First-principles data

r2SCAN+rVV10 run on orthorhombic BaHo2Te4 (Pnma, no. 62) finished: shear modulus = 24 GPa, Young's modulus = 61 GPa
r2SCAN+rVV10 run on monoclinic Ga2AlAsS3 (Cm, no. 8) finished: shear modulus = 29 GPa, Young's modulus = 73 GPa
r²SCAN run on Zn2Sn2Sb3N (C2) finished: shear modulus = 28.8 GPa, Young's modulus = 74 GPa
r²SCAN run on rhombohedral Th2Mn2Co15 (R-3m, no. 166) finished: shear modulus = 45 GPa, Young's modulus = 122 GPa
r²SCAN run on Li7Ti5O12 (C2/m) finished: shear modulus = 84 GPa, Young's modulus = 206 GPa
r²SCAN run on orthorhombic K2SnO3 (Pnma, no. 62) finished: shear modulus = 25 GPa, Young's modulus = 64 GPa
r²SCAN run on orthorhombic Mn2FeB2 (Cmmm, no. 65) finished: shear modulus = 147 GPa, Young's modulus = 358 GPa
r²SCAN run on rhombohedral Fe4Ir (R-3m, no. 166) finished: shear modulus = 86 GPa, Young's modulus = 226 GPa
r²SCAN run on Ta3AlC2 MAX phase finished: shear modulus = 170 GPa, Young's modulus = 412 GPa
r²SCAN run on half-Heusler LiMgN finished: shear modulus = 91 GPa, Young's modulus = 214 GPa
r²SCAN run on tetragonal Mn5SiB2 (I4/mcm, no. 140) finished: shear modulus = 135 GPa, Young's modulus = 317 GPa
GGA-PBEsol run on tetragonal Nb5Pd4P4 (I4/m, no. 87) finished: shear modulus = 84 GPa, Young's modulus = 224 GPa
r2SCAN+rVV10 run on orthorhombic BaCaSi (Pnma, no. 62) finished: shear modulus = 21 GPa, Young's modulus = 52 GPa
r²SCAN run on Ba5Sb4 (Cmce) finished: shear modulus = 16 GPa, Young's modulus = 40 GPa
r2SCAN+rVV10 run on AlAs finished: shear modulus = 45 GPa, Young's modulus = 112 GPa; vs lab value: shear modulus 44 GPa, Young's modulus 116 GPa
r²SCAN run on cubic Ba2FeUO6 (Fm-3m, no. 225) finished: shear modulus = 72 GPa, Young's modulus = 185 GPa
r²SCAN run on orthorhombic Ca2PN3 (Cmce, no. 64) finished: shear modulus = 77 GPa, Young's modulus = 192 GPa
r²SCAN run on YHf3N4 (Cmmm) finished: shear modulus = 170 GPa, Young's modulus = 417 GPa
r²SCAN run on Dy4NiTl (F-43m) finished: shear modulus = 26 GPa, Young's modulus = 69 GPa
r²SCAN run on half-Heusler ScNiSb (F-43m) finished: shear modulus = 74 GPa, Young's modulus = 183 GPa
r2SCAN+rVV10 run on tetragonal LiYAsH (P4/nmm, no. 129) finished: shear modulus = 52 GPa, Young's modulus = 126 GPa
r²SCAN run on monoclinic Cu4MnSe4 (C2/m, no. 12) finished: shear modulus = 21 GPa, Young's modulus = 56 GPa
r²SCAN run on tetragonal Ba3In2O6 (I4/mmm, no. 139) finished: shear modulus = 42 GPa, Young's modulus = 110 GPa
r²SCAN run on monoclinic SrP3 (C2/m, no. 12) finished: shear modulus = 30 GPa, Young's modulus = 74 GPa
r²SCAN run on rhombohedral BaRh12Si6 (R-3m, no. 166) finished: shear modulus = 64.9 GPa, Young's modulus = 172 GPa
r2SCAN+rVV10 run on cubic LiMgAuSn (F-43m, no. 216) finished: shear modulus = 20.9 GPa, Young's modulus = 57 GPa
revTPSS run on tetragonal TiV3 (P4/nmm, no. 129) finished: shear modulus = 27 GPa, Young's modulus = 78 GPa
r2SCAN+rVV10 run on tetragonal Al2SnTe (I-42d, no. 122) finished: shear modulus = 26 GPa, Young's modulus = 66 GPa
r2SCAN+rVV10 run on tetragonal Ti4Al3 (I4/mmm, no. 139) finished: shear modulus = 69 GPa, Young's modulus = 174 GPa
r2SCAN+U run on schafarzikite-type CoAs2O4 finished: shear modulus = 27 GPa, Young's modulus = 71 GPa
r²SCAN run on orthorhombic V5B6 (Cmmm, no. 65) finished: shear modulus = 248.9 GPa, Young's modulus = 581 GPa
r2SCAN+rVV10 run on tetragonal Ga2Te5 (I4/m, no. 87) finished: shear modulus = 21 GPa, Young's modulus = 49 GPa